{"compound": "Y3Pd2CuAl3", "space_group": "P-62m", "method": "r2SCAN", "states at the Fermi level [per eV per atom]": 0.50}
{"compound": "tetragonal Ga2Ir2La", "space_group": "P4/nmm, No. 129", "method": "r2SCAN", "states at the Fermi level [per eV per atom]": 0.41}
{"compound": "monoclinic Ag8Mg2Sc", "space_group": "C2/m, No. 12", "method": "r2SCAN", "states at the Fermi level [per eV per atom]": 0.31}
{"compound": "hexagonal Ga2Ra", "space_group": "P6/mmm, No. 191", "method": "r2SCAN", "states at the Fermi level [per eV per atom]": 0.61}
{"compound": "YRuIn4", "space_group": "Pmma", "method": "r2SCAN", "states at the Fermi level [per eV per atom]": 0.31}
{"compound": "trigonal As2Sn3Te6", "space_group": "P-3, No. 147", "method": "r²SCAN+rVV10", "states at the Fermi level [per eV per atom]": 0.071}
{"compound": "orthorhombic Cu3Ga8La3", "space_group": "Immm, No. 71", "method": "r2SCAN", "states at the Fermi level [per eV per atom]": 0.21}
{"compound": "Ra2YbSnO6", "space_group": "Fm-3m", "method": "r2SCAN", "states at the Fermi level [per eV per atom]": 0.30}
{"compound": "orthorhombic BaRh", "space_group": "Cmcm, No. 63", "method": "r2SCAN", "states at the Fermi level [per eV per atom]": 0.62}
{"compound": "HfZr4Ru", "space_group": "C2/m", "method": "r2SCAN", "states at the Fermi level [per eV per atom]": 0.67}
{"compound": "cubic IrPdSc2", "space_group": "Fm-3m, No. 225", "method": "r2SCAN", "states at the Fermi level [per eV per atom]": 0.47}
{"compound": "monoclinic ordered Ba2.5Sr2.5In", "space_group": "C2/m, No. 12", "method": "r2SCAN", "states at the Fermi level [per eV per atom]": 0.90}
{"compound": "orthorhombic BaCa2Rh", "space_group": "Cmcm, No. 63", "method": "r2SCAN", "states at the Fermi level [per eV per atom]": 0.60}
{"compound": "monoclinic PtRhSb6", "space_group": "C2/m, No. 12", "method": "r²SCAN+rVV10", "states at the Fermi level [per eV per atom]": 0.51}
{"compound": "monoclinic Ag3Zn8", "space_group": "C2/m, No. 12", "method": "r2SCAN", "states at the Fermi level [per eV per atom]": 0.21}
{"compound": "monoclinic Sc2Se4Zr", "space_group": "C2/m, No. 12", "method": "r2SCAN", "states at the Fermi level [per eV per atom]": 0.17}
{"compound": "trigonal AgAuF", "space_group": "P3m1, No. 156", "method": "r2SCAN", "states at the Fermi level [per eV per atom]": 0.12}
{"compound": "orthorhombic La2Ni5Si4", "space_group": "Fmmm, No. 69", "method": "r2SCAN", "states at the Fermi level [per eV per atom]": 0.70}
{"compound": "orthorhombic B6LaNi12", "space_group": "Cmc2_1, No. 36", "method": "r2SCAN", "states at the Fermi level [per eV per atom]": 0.43}
{"compound": "monoclinic In5MgPt3", "space_group": "C2/c, No. 15", "method": "r2SCAN", "states at the Fermi level [per eV per atom]": 0.42}
{"compound": "tetragonal Ir4Nb5Pt", "space_group": "P4/mmm, No. 123", "method": "r2SCAN", "states at the Fermi level [per eV per atom]": 0.74}
{"compound": "orthorhombic Ag2Au2Ca3", "space_group": "Cmmm, No. 65", "method": "r2SCAN", "states at the Fermi level [per eV per atom]": 0.45}
{"compound": "KYbSe2", "space_group": "R-3m", "method": "r²SCAN+rVV10", "states at the Fermi level [per eV per atom]": 0.76}
{"compound": "AgIrO4", "space_group": "P-1", "method": "r2SCAN", "states at the Fermi level [per eV per atom]": 0.28}